First-principles data

r²SCAN with HSE06 band edges predicts that a rhodium-on-zinc substitution in cubic zinc sulfide (remark: a charge may not be stable) has a highest stable charge of 2 e.
hybrid DFT (HSE06) predicts that a nickel-on-scandium substitution in cubic scandium oxide (on the 8a site with 6 O neighbours at a mean 2.12 Å) (remark: a charge may not be stable; the carriers may be the host's own; this method missed its lab check) has a highest stable charge of 3 e.
DD-RSH-CAM gives a gadolinium-on-magnesium substitution in ordered Mg0.5Zn0.5Se (P-4m2) (an ordered alloy) (remark: a charge may not be stable; the carriers may be the host's own; a further charge may be stable; this method missed its lab check) a highest stable charge of 1 e.
r²SCAN with HSE06 band edges gives Re on Mg's site in MgZn3Se4 (P-43m) (an ordered alloy) (remark: a charge may not be stable) a highest stable charge of 3 e.
DD-RSH-CAM gives a silver interstitial defect in stibnite antimony trisulfide (Pnma) (remark: a lower state may be missing; a further charge may be stable; this method missed its lab check) a highest stable charge of 3 e and a lowest stable charge of -1 e.
r²SCAN with HSE06 band edges gives a niobium-on-zinc substitution in ordered Mg0.125Zn0.875Se (F-43m) (an ordered alloy, on the 4b site with 4 Se neighbours at a mean 2.47 Å) (remark: a further charge may be stable; a charge may not be stable) a highest stable charge of 3 e.
DD-RSH-CAM gives a zirconium-on-bismuth substitution in rhombohedral bismuth selenide (remark: a further charge may be stable; this method missed its lab check) a highest stable charge of 1 e and a lowest stable charge of 0.00 e.
DD-RSH-CAM predicts that a cobalt interstitial defect in ordered AlSb0.75As0.25 (P-43m) (an ordered alloy) (remark: a lower state may be missing; this method missed its lab check) has a highest stable charge of 2 e and a lowest stable charge of 0.00 e.